Simulation summary

Formula  Space group  Functional  Modulus of rigidity [GPa]  Elastic modulus [GPa]
rhombohedral CaCu3IrMg  R3m  r²SCAN  47  123
CsTa8B2Te8  P4/m  r²SCAN  13.3  34.5
monoclinic GeNb2Te4  C2/m  r²SCAN+rVV10  30  78
rhombohedral Ba2Li6Mg2O19Ti6  R-3  r²SCAN+U  63  160
triclinic GeNi3O16V4  P-1  r²SCAN+U  60  150
antiperovskite Mn3NZn  Pm-3m  r²SCAN  79  197
TiSn4O10  P-1  r²SCAN  102  264
monoclinic F4H8Ni9O12Zn  P2/m  r²SCAN+U  46  119
orthorhombic GeIr2RuSiTi2  I2_12_12_1  r²SCAN  107  277
orthorhombic CsCuSc2Se4  Cmcm  r²SCAN+rVV10  29  75
tetragonal CGe2PaV2  P4/mmm  r²SCAN  110  275
tetragonal Hf2Sb3Zn  P-4m2  r²SCAN  55  139
triclinic AsMo5ReTe7  P1  r²SCAN  18  46
monoclinic MoO4Pd  C2/c  r²SCAN+U  15  35
hexagonal N2TaW  P-6m2  r²SCAN  209  529
trigonal B2FeIr4  P-3m1  r²SCAN  107  287
orthorhombic HLaRuSn  Pnma  r²SCAN  25  69
cubic CuSbZr  F-43m  r²SCAN  10  30
triclinic CsF4O3ScW  P1  r²SCAN+rVV10  24  59
tetragonal K3O5W  P4/nmm  r²SCAN+U  12  32
Na2W2O7  Cmc21  r²SCAN  48  123
monoclinic GaLiS8Se2Zn8  P2_1  r²SCAN+rVV10  32  82
Y6HfN6F2  R-3m  r²SCAN+rVV10  102  248
monoclinic Ag2HgS2Se2Sn  C2  r²SCAN+rVV10  12  33